Relaxed structures from a DFT study of these cases:
- (cyclopentadienyl)tris(dimethylamido)hafnium adsorbed on Ru(0001), with a quarter layer of O in hcp hollows (2×2)
- the reaction HfCp(NMe2)3 → Hf(C5H5)(NMe2)2* + NMe2* (HfCp(NMe2)3 = (cyclopentadienyl)tris(dimethylamido)hafnium) on Ru(0001), with a quarter layer of O in hcp hollows (2×2)
- the reaction HfCp(NMe2)3 → C11H22HfN3* + H* (by C-H scission, on the surface's metal atoms; HfCp(NMe2)3 = (cyclopentadienyl)tris(dimethylamido)hafnium) on Ru(0001), with a quarter layer of O in hcp hollows (2×2)
- the reaction HfCp(NMe2)3 → Hf(NMe2)3* + C5H5* (HfCp(NMe2)3 = (cyclopentadienyl)tris(dimethylamido)hafnium) on Ru(0001), with a quarter layer of O in hcp hollows (2×2)

They can include metastable forms and reference structures, such as a clean host or a free molecule. Learned potentials proposed many of the starting structures, and made any amorphous part.

A slab (C11H23HfN3O4Ru64), relaxed in r2SCAN+rVV10 with the first 32 atoms held:
106
Lattice="10.788 0 0 -5.394 9.3427 0 0 0 30" pbc="T T F"
Ru 0 1.557 6
Ru 2.697 1.557 6
Ru 5.394 1.557 6
Ru 8.091 1.557 6
Ru -1.348 3.893 6
Ru 1.348 3.893 6
Ru 4.045 3.893 6
Ru 6.743 3.893 6
Ru -2.697 6.228 6
Ru 0 6.228 6
Ru 2.697 6.228 6
Ru 5.394 6.228 6
Ru -4.045 8.564 6
Ru -1.348 8.564 6
Ru 1.348 8.564 6
Ru 4.045 8.564 6
Ru 1.348 0.779 8.126
Ru 4.045 0.779 8.126
Ru 6.743 0.779 8.126
Ru 9.44 0.779 8.126
Ru 0 3.114 8.126
Ru 2.697 3.114 8.126
Ru 5.394 3.114 8.126
Ru 8.091 3.114 8.126
Ru -1.348 5.45 8.126
Ru 1.348 5.45 8.126
Ru 4.045 5.45 8.126
Ru 6.743 5.45 8.126
Ru -2.697 7.786 8.126
Ru 0 7.786 8.126
Ru 2.697 7.786 8.126
Ru 5.394 7.786 8.126
Ru 8.08 1.53 10.245
Ru 0.008 1.558 10.228
Ru 5.386 1.554 10.225
Ru -2.698 6.236 10.22
Ru 2.696 6.231 10.217
Ru 2.677 1.537 10.277
Ru -1.33 3.914 10.252
Ru 1.334 3.898 10.268
Ru 4.053 3.898 10.282
Ru 6.713 3.909 10.269
Ru -0.003 6.208 10.267
Ru 5.388 6.205 10.284
Ru -4.025 8.6 10.279
Ru -1.373 8.587 10.261
Ru 1.374 8.581 10.268
Ru 4.028 8.578 10.261
Ru 3.988 0.723 12.347
Ru 9.359 0.752 12.317
Ru 8.1 3.115 12.268
Ru -0.016 3.22 12.335
Ru 1.268 5.427 12.346
Ru -2.664 7.833 12.323
Ru 0.007 7.79 12.262
Ru 5.395 7.792 12.292
Ru 2.701 7.894 12.349
Ru 6.83 0.724 12.354
Ru 2.657 3.123 12.364
Ru 5.391 3.164 12.367
Ru -1.256 5.399 12.355
Ru 4.103 5.413 12.368
Ru 6.683 5.41 12.359
Ru 1.453 0.658 12.611
O 5.423 1.507 13.508
H 5.42 4.671 13.523
O -2.664 6.215 13.503
O 2.681 6.287 13.482
O -0.127 1.636 13.628
H 8.247 3.333 14.114
H 5.876 7.477 14.265
C 2.552 3.314 14.449
N 1.442 0.01 14.748
H 4.759 8.85 14.674
H 8.446 1.701 14.896
C 5.732 8.409 14.897
H 1.131 4.984 14.953
H 3.944 1.697 15.074
C 8.487 2.761 15.143
H -1.855 9.187 15.078
H -2.729 7.664 15.194
C 1.795 4.2 15.29
C 3.246 2.461 15.36
H -1.246 5.289 15.41
C -2.786 8.734 15.408
Hf 0.754 2.041 15.563
H 7.591 3.049 15.709
N -1.1 3.194 15.692
H 5.691 7.991 15.911
C -1.229 4.541 16.219
H 9.363 0.554 16.426
H -2.879 8.867 16.495
C 2.936 2.805 16.688
C 2.03 3.886 16.654
H -2.166 4.654 16.78
H -0.406 4.786 16.887
C 9.812 0.61 17.422
N 0.353 1.196 17.395
H 1.603 4.382 17.513
H 3.341 2.33 17.568
H 4.432 8.927 17.817
H 9.124 1.205 18.043
C 0.898 1.183 18.731
H 1.869 1.67 18.771
H 1.019 0.155 19.108
H 0.231 1.7 19.438

A slab (C11H23HfN3O4Ru64), relaxed in r2SCAN+rVV10 with the first 32 atoms held:
106
Lattice="10.788 0 0 -5.394 9.3427 0 0 0 30" pbc="T T F"
Ru 0 1.557 6
Ru 2.697 1.557 6
Ru 5.394 1.557 6
Ru 8.091 1.557 6
Ru -1.348 3.893 6
Ru 1.348 3.893 6
Ru 4.045 3.893 6
Ru 6.743 3.893 6
Ru -2.697 6.228 6
Ru 0 6.228 6
Ru 2.697 6.228 6
Ru 5.394 6.228 6
Ru -4.045 8.564 6
Ru -1.348 8.564 6
Ru 1.348 8.564 6
Ru 4.045 8.564 6
Ru 1.348 0.779 8.126
Ru 4.045 0.779 8.126
Ru 6.743 0.779 8.126
Ru 9.44 0.779 8.126
Ru 0 3.114 8.126
Ru 2.697 3.114 8.126
Ru 5.394 3.114 8.126
Ru 8.091 3.114 8.126
Ru -1.348 5.45 8.126
Ru 1.348 5.45 8.126
Ru 4.045 5.45 8.126
Ru 6.743 5.45 8.126
Ru -2.697 7.786 8.126
Ru 0 7.786 8.126
Ru 2.697 7.786 8.126
Ru 5.394 7.786 8.126
Ru -0.008 1.555 10.208
Ru 5.403 1.568 10.192
Ru -2.708 6.23 10.207
Ru 2.693 6.232 10.224
Ru 8.091 1.539 10.261
Ru 2.665 1.554 10.26
Ru -1.332 3.905 10.264
Ru 1.349 3.901 10.285
Ru 4.05 3.898 10.274
Ru 6.724 3.907 10.261
Ru 0.005 6.231 10.285
Ru 5.391 6.213 10.294
Ru -1.371 8.544 10.26
Ru -4.033 8.575 10.294
Ru 1.353 8.569 10.275
Ru 4.028 8.573 10.294
Ru 4.019 0.767 12.235
Ru 9.33 0.74 12.342
Ru 6.771 0.773 12.344
Ru 5.4 3.145 12.344
Ru 8.081 3.112 12.267
Ru -0.01 3.222 12.332
Ru -1.264 5.394 12.331
Ru 6.652 5.381 12.342
Ru 1.418 0.727 12.365
Ru 2.73 3.083 12.415
Ru 1.272 5.409 12.361
Ru 4.122 5.406 12.355
Ru -0.015 7.838 12.416
Ru 5.404 7.795 12.366
Ru -2.71 7.876 12.364
Ru 2.695 7.878 12.355
O -0.052 1.591 13.431
O -2.697 6.173 13.432
O 2.7 6.234 13.488
O 5.259 1.484 13.726
N 2.972 2.853 14.629
N -0.088 8.159 14.629
H 6.975 0.15 14.793
H 4.96 3.637 14.793
H 4.74 7.401 14.785
Hf 3.777 0.626 14.958
H 0.904 2.551 15.048
H 3.669 4.836 14.998
H -1.379 6.516 15.047
H 1.978 7.776 14.998
H 1.441 4.24 15.119
H 0.353 6.141 15.118
C 5.638 7.92 15.117
C 3.957 3.797 15.193
C 1.221 8.543 15.193
C 1.724 3.201 15.332
C -0.408 6.903 15.332
H 10.306 0.656 15.412
H 7.073 6.254 15.426
C -3.951 7.299 15.536
C -5.089 9.272 15.527
H 6.378 2.13 15.768
C 1.541 0.16 16.15
C -3.135 8.256 16.155
H 4.003 3.665 16.281
H 1.129 8.649 16.281
H 1.877 3.132 16.42
H -0.393 7.07 16.42
H 1.77 1.033 16.75
N 4.728 1.176 16.684
C 5.987 1.904 16.76
H -2.264 8.022 16.756
H 6.745 1.322 17.302
H 5.861 2.851 17.302
C 4.269 0.911 18.039
H 3.327 0.366 18.062
H 5.011 0.32 18.596
H 4.125 1.85 18.594
